| Formula | Space group | Case | Theory | Remark | Energy of formation [eV] |
|---|---|---|---|---|---|
| TlSbSe2 | P1 | neutral Se vacancy (site 3 of 4), 32-atom cell, from the pure elements | PET-MAD-S 1.6 (machine-learned potential) | - | 1.52 |
| Pd2Au | I4/mmm, No. 139 | neutral Au antisite on the Pd site (Au_Pd), Pd-rich limit, 27-atom supercell | DFT (r2SCAN) | - | 0.07 |
| NiNb2S6 | C2/m | neutral S vacancy (next to 2 Nb and 1 Ni), 27-atom cell, from the pure elements | PET-MAD-S 1.6 (machine-learned potential) | doubtful: it includes the strain energy of another functional's geometry | 2.18 |
| Sc3SiS2 | Immm | neutral S interstitial, 30-atom cell, from the pure elements | hybrid DFT (HSE06) | doubtful: it includes the strain energy of another functional's geometry | 1.80 |
| W2V2S5Te3 | P3m1, No. 156 | neutral Cu at an interstitial site (Cu_i), pure-element reservoirs, 36-atom supercell | rVV10 | - | -0.28 |
| LiSb3O8 | P2_1/c, No. 14 | neutral vacancy on the O sublattice (V_O) (site 1 of 4), pure-element reservoirs, 48-atom supercell | DFT (PBEsol) | - | 3.08 |
| LaIrRhSb2 | P4/nmm, No. 129 | neutral vacancy on the Sb sublattice (V_Sb) (5-fold site), pure-element reservoirs, 30-atom supercell | PET-OMat-S (machine-learned potential) | - | 3.63 |
| Al6AsSb5 | Cm | neutral Al vacancy (site 1 of 6), 48-atom cell, from the pure elements | DFT (LDA) | doubtful: it includes the strain energy of another functional's geometry | 2.62 |
| MgAgF4 | P2_1/c, No. 14 | neutral O at an interstitial site (O_i), pure-element reservoirs, 24-atom supercell | DFT (PBEsol) | - | 2.14 |
| BaP2O4H4 | Ccce, No. 68 | neutral vacancy on the O sublattice (V_O), pure-element reservoirs, 44-atom supercell | r2SCAN+rVV10 | doubtful: it includes the strain energy of another functional's geometry | 4.59 |
| Ir2Rh3 | P-1 | neutral Rh vacancy (site 3 of 3), 30-atom cell, Rh-rich | hybrid DFT (HSE06) | doubtful: it includes the strain energy of another functional's geometry | 2.09 |
| Nb2Co2GaBi | I-42d | neutral Co vacancy, 24-atom cell, from the pure elements | hybrid DFT (HSE06) | doubtful: it includes the strain energy of another functional's geometry | 2.35 |
| B4P3Sb | Amm2, No. 38 | neutral Sb self-interstitial (Sb_i), pure-element reservoirs, 64-atom supercell | DFT (PBEsol) | doubtful: a label or description may not fit the structure that was computed | 6.54 |
| BaGaP2O8 | C2/m, No. 12 | neutral Ga self-interstitial (Ga_i), pure-element reservoirs, 36-atom supercell | hybrid DFT (HSE06) | doubtful: it includes the strain energy of another functional's geometry | -8.52 |
| PbCdSn2Se4 | Pm, No. 6 | neutral vacancy on the Sn sublattice (V_Sn) (site 1 of 2), pure-element reservoirs, 32-atom supercell | r2SCAN+rVV10 | - | 0.58 |
| Sc2ZnSnN4 | Pm, No. 6 | neutral Sn antisite on the Sc site (Sn_Sc) (site 2 of 2), pure-element reservoirs, 32-atom supercell | DFT (LDA) | doubtful: it includes the strain energy of another functional's geometry | 4.63 |
| LaYSbTe | R3m, No. 160 | neutral vacancy on the Y sublattice (V_Y), pure-element reservoirs, 28-atom supercell | hybrid DFT (HSE06) | doubtful: it includes the strain energy of another functional's geometry | 2.27 |
| RbAgSiF6 | P312, No. 149 | neutral F self-interstitial (F_i), pure-element reservoirs, 27-atom supercell | DFT (r2SCAN) | - | -1.49 |
| W3MoS4Se2Te2 | P3m1 | neutral S vacancy (site 4 of 4), 36-atom cell, from the pure elements | r2SCAN+rVV10 | - | 3.98 |
| RbKAuSb | Ama2, No. 40 | neutral vacancy on the K sublattice (V_K), pure-element reservoirs, 32-atom supercell | PET-OMat-S (machine-learned potential) | - | 0.87 |
| Ba3YNb2O9 | P-3m1, No. 164 | neutral vacancy on the Ba sublattice (V_Ba) (site 2 of 2), pure-element reservoirs, 30-atom supercell | MACE-MPA-0 (machine-learned potential) | - | 3.03 |
| La2Ir4CuGa3 | P-4m2 | neutral Ir vacancy (site 2 of 3), 30-atom cell, from the pure elements | DFT (PBEsol) | - | 1.32 |
| Ga7PSb6 | P1, No. 1 | neutral vacancy on the Ga sublattice (V_Ga) (site 1 of 7), pure-element reservoirs, 28-atom supercell | DFT (r2SCAN) | - | 2.70 |
| Cu14ZnIn | P4/mmm | neutral Cu vacancy (site 5 of 5), 32-atom cell, from the pure elements | DFT (r2SCAN) | - | 0.93 |